DFT results

orthorhombic Pt₄CuAl₃ [#69] | PET-OMAD-S (machine-learned potential) (remark: without LO-TO splitting) | highest Γ-point phonon frequency: 347 cm⁻¹